First-principles data

compound & theory & theoretical electronic band gap [eV] \\
\hline
sinoite (Si$_{2}$N$_{2}$O) & LDA & 4.97 \\